Computed values

hexagonal In₃AlO₆ (indium aluminum oxide) in P-6m2 (ε_[11-20] = -0.8%, uniaxial) was studied in MACE-MPA-0 (machine-learned potential), where its strain energy equals 0.363 meV per atom and its uniaxial stress (tension positive) equals -1.151 GPa.

monoclinic intermetallic Mg₂CdSc₆In₃ in C2/m ((100) in-plane biaxial strain of +2.4%, no out-of-plane cell relaxation) was studied in PET-MAD-S 1.6 (machine-learned potential), where its strain energy equals 10.65 meV per atom and its mean in-plane stress (negative in compression) equals 3.029 GPa.

double perovskite LiLa₂NbO₆ (+4.5% shear, axes [001] and [010]) was studied in GGA-PBEsol, where its strain energy equals 5.242 meV per atom and its τ equals 2.942 GPa.

Within MEAM (force field), orthorhombic intermetallic TiNi₅ in Cmmm (ε_[001] = -3%, uniaxial) is found to have a strain energy of 6.528 meV per atom and a uniaxial stress (tension positive) of -5.946 GPa.

tetragonal MgCdSi₂P₄ in I-4 (+2.4% (001) biaxial strain) was studied in PET-MAD-S 1.6 (machine-learned potential), where its strain energy equals 6.768 meV per atom and its mean in-plane stress (negative in compression) equals 2.062 GPa.

Within MACE-MPA-0 (machine-learned potential), tetragonal BaCaSr₄In₂O₂ in I4/mmm (+3.38% shear, axes [001] and [100]) is found to have a strain energy of 3.368 meV per atom and a τ of 1.112 GPa.

Within GGA-PBEsol, 2H-barium nickelate (+3% (0001) biaxial strain) is found to have a strain energy of 14.78 meV per atom and a mean in-plane stress (negative in compression) of 5.724 GPa.

monoclinic Cu₂Sc₂STe₃ in C2 (+1% (100) biaxial strain) was studied in r²SCAN+D3(BJ), where its strain energy equals 1.373 meV per atom and its mean in-plane stress (negative in compression) equals 0.953 GPa.